- a-SiO2 (4.1 OH/nm²), etch step (*O)2SiCl2 + HCl(g) → (*O)SiCl3 + *OH (HCl breaking the Si-O back bond; once the site has reacted with 1 HCl), Si center, neighbors before reaction O (1.60 Å), O (1.61 Å), Cl (2.03 Å) and Cl (2.04 Å), scission of the 1.61 Å bond, 1.45 nm² cell: r2SCAN+rVV10 (remark: one patch of a glass that a learned potential made; one site of one small amorphous model; the surface is metastable, as it has a lower form; charges from the smooth valence density) QTAIM charge of the reacting Si atom in the transition state 3.01 e, QTAIM charge of the reacting O atom in the transition state -1.55 e, QTAIM charge of the reacting Cl atom in the transition state -0.64 e, QTAIM charge of the reacting H atom in the transition state 0.61 e
- amorphous Si3N4 surface with 4.3 NH2 nm⁻² and 4.3 NH nm⁻², reaction Ru(dmbd)(CO)3 → RuC9H10O3(NH2)* (in which the surface's Si-N bond parts, with what it took from the surface in brackets; Ru(dmbd)(CO)3 = tricarbonyl(2,3-dimethylbutadiene)ruthenium) at a full inhibitor layer of acetic acid (bound by AcOH + NH2* → C2H3O2* + NH3; 4.3 per nm²), less one molecule per cell,, 1.16 nm² periodic slab model: r2SCAN+rVV10 (remark: an unconfirmed saddle; one patch of a glass that a learned potential made; the slab has a lower form) q_Bader of the reacting Si atom at the transition state 3.18 e, q_Bader of the reacting N atom at the transition state -1.64 e, q_Bader of the reacting C atom at the transition state 1.01 e, q_Bader of the reacting O atom at the transition state -1.31 e